Computed values

compound & system & functional & remark & transition-state H–Cl distance (reacting atoms) [angstrom] & transition-state Hf–O distance (reacting atoms) [angstrom] & transition-state O–H distance (reacting atoms) [angstrom] & transition-state Hf–Cl distance (reacting atoms) [angstrom] \\
\hline
amorphous SiO2 film surface with an areal OH density of 4.1/nm² & reaction O-H* + HfCl4 → O-HfCl3* + HCl at a full inhibitor layer of trimethoxy(propyl)silane (bound by Si(nPr)(OMe)3 + H* → SiC5H13O2* + CH4O; 2.8 per nm²), less one molecule per cell,, 1.45 nm² supercell & r2SCAN+rVV10 & an unconfirmed saddle; one patch of a glass that a learned potential made; the slab has a lower form & 1.43 & 2.03 & 1.35 & 2.83 \\
amorphous Al2O3 film surface with an areal OH density of 7.2/nm² & reaction [C4H9O3P]H* + HfCl4 → [C4H9O3P]HfCl3* + HCl at a full inhibitor layer of butylphosphonic acid (bound by BuPO3H2 + OH* → PC4H10O3* + H2O; 5.4 per nm²), less one molecule per cell,, 1.11 nm² supercell & r2SCAN+rVV10 & one patch of a glass that a learned potential made; the reference layer relaxed to a lower form; the slab has a lower form & 1.39 & 2.03 & 1.51 & 2.77 \\